{"compound": "trigonal Ni3O(OH)4", "space_group": "P-3m1", "method": "harmonic phonons (r²SCAN+U+rVV10, with PBEsol+U's Born charges)", "r2SCAN+U frequency of the lowest zone-center optical mode (imaginary reported as negative) [cm^-1]": 55, "highest zone-centre mode frequency from r²SCAN+U, neglecting LO–TO splitting [cm^-1]": 3805, "r2SCAN+U frequency of the lowest cell-doubling zone-boundary phonon (imaginary modes listed as negative) [cm^-1]": 33, "lowest phonon frequency ω_min in r2SCAN+U (negative if imaginary, otherwise set to 0) [cm^-1]": -74, "phonon ω_max (r2SCAN+U) [cm^-1]": 3810}
{"compound": "CuNiMnO4", "space_group": "Imma", "method": "harmonic phonons (r²SCAN+U, with PBEsol+U's Born charges)", "r2SCAN+U frequency of the lowest zone-center optical mode (imaginary reported as negative) [cm^-1]": 87, "highest zone-centre mode frequency from r²SCAN+U, neglecting LO–TO splitting [cm^-1]": 671, "r2SCAN+U frequency of the lowest cell-doubling zone-boundary phonon (imaginary modes listed as negative) [cm^-1]": 56, "lowest phonon frequency ω_min in r2SCAN+U (negative if imaginary, otherwise set to 0) [cm^-1]": 0, "phonon ω_max (r2SCAN+U) [cm^-1]": 681, "mean phonon wavenumber at the r²SCAN+U level [cm^-1]": 374}
{"compound": "orthorhombic CaCu2O3", "space_group": "Cmmm", "method": "harmonic phonons (r²SCAN+U, with PBEsol+U's Born charges)", "r2SCAN+U frequency of the lowest zone-center optical mode (imaginary reported as negative) [cm^-1]": 69, "highest zone-centre mode frequency from r²SCAN+U, neglecting LO–TO splitting [cm^-1]": 637, "r2SCAN+U frequency of the lowest cell-doubling zone-boundary phonon (imaginary modes listed as negative) [cm^-1]": -24, "lowest phonon frequency ω_min in r2SCAN+U (negative if imaginary, otherwise set to 0) [cm^-1]": -24, "phonon ω_max (r2SCAN+U) [cm^-1]": 686}
{"compound": "monoclinic Na2CuGaO4", "space_group": "P2/m", "system": "element: Ga", "method": "r²SCAN+U, harmonic", "r2SCAN+U frequency of the lowest zone-center optical mode (imaginary reported as negative) [cm^-1]": 112, "highest zone-centre mode frequency from r²SCAN+U, neglecting LO–TO splitting [cm^-1]": 631, "r2SCAN+U frequency of the lowest cell-doubling zone-boundary phonon (imaginary modes listed as negative) [cm^-1]": 77, "lowest phonon frequency ω_min in r2SCAN+U (negative if imaginary, otherwise set to 0) [cm^-1]": 0, "phonon ω_max (r2SCAN+U) [cm^-1]": 648, "mean phonon wavenumber at the r²SCAN+U level [cm^-1]": 329}
{"compound": "trigonal BaAg2MnV2O8", "space_group": "P-3", "method": "harmonic phonons (r²SCAN+U, with PBEsol+U's Born charges)", "r2SCAN+U frequency of the lowest zone-center optical mode (imaginary reported as negative) [cm^-1]": 33, "highest zone-centre mode frequency from r²SCAN+U, neglecting LO–TO splitting [cm^-1]": 879, "r2SCAN+U frequency of the lowest cell-doubling zone-boundary phonon (imaginary modes listed as negative) [cm^-1]": -24, "lowest phonon frequency ω_min in r2SCAN+U (negative if imaginary, otherwise set to 0) [cm^-1]": -24, "phonon ω_max (r2SCAN+U) [cm^-1]": 930}
{"compound": "triclinic Fe5(PO4)4", "space_group": "P-1", "method": "harmonic phonons (r²SCAN+U, with PBEsol+U's Born charges)", "r2SCAN+U frequency of the lowest zone-center optical mode (imaginary reported as negative) [cm^-1]": 76, "highest zone-centre mode frequency from r²SCAN+U, neglecting LO–TO splitting [cm^-1]": 1175, "r2SCAN+U frequency of the lowest cell-doubling zone-boundary phonon (imaginary modes listed as negative) [cm^-1]": 54, "lowest phonon frequency ω_min in r2SCAN+U (negative if imaginary, otherwise set to 0) [cm^-1]": 0, "phonon ω_max (r2SCAN+U) [cm^-1]": 1226, "mean phonon wavenumber at the r²SCAN+U level [cm^-1]": 470}
{"compound": "rhombohedral SrNi4O8", "space_group": "R-3m", "method": "harmonic phonons (r²SCAN+U, with PBEsol+U's Born charges)", "r2SCAN+U frequency of the lowest zone-center optical mode (imaginary reported as negative) [cm^-1]": 93, "mean phonon wavenumber at the r²SCAN+U level [cm^-1]": 417, "vibrational zero-point energy at the r2SCAN+U level [meV atom⁻¹]": 77.6, "phonon ω_max (r2SCAN+U) [cm^-1]": 672, "harmonic volumetric phonon heat capacity ρc_v at 298 K calculated with r²SCAN+U [MJ/(m³·K)]": 2.284}
{"compound": "descloizite (PbZnVO4(OH))", "method": "r²SCAN+U, harmonic", "r2SCAN+U frequency of the lowest zone-center optical mode (imaginary reported as negative) [cm^-1]": -33, "highest zone-centre mode frequency from r²SCAN+U, neglecting LO–TO splitting [cm^-1]": 3407, "r2SCAN+U frequency of the lowest cell-doubling zone-boundary phonon (imaginary modes listed as negative) [cm^-1]": 20, "lowest phonon frequency ω_min in r2SCAN+U (negative if imaginary, otherwise set to 0) [cm^-1]": -33, "phonon ω_max (r2SCAN+U) [cm^-1]": 3429}
{"compound": "tetragonal Ca2CoSi2O7", "space_group": "P-421m", "method": "harmonic phonons (r²SCAN+U, with PBEsol+U's Born charges)", "r2SCAN+U frequency of the lowest zone-center optical mode (imaginary reported as negative) [cm^-1]": 47, "highest zone-centre mode frequency from r²SCAN+U, neglecting LO–TO splitting [cm^-1]": 1028, "r2SCAN+U frequency of the lowest cell-doubling zone-boundary phonon (imaginary modes listed as negative) [cm^-1]": -29, "lowest phonon frequency ω_min in r2SCAN+U (negative if imaginary, otherwise set to 0) [cm^-1]": -35, "phonon ω_max (r2SCAN+U) [cm^-1]": 1083}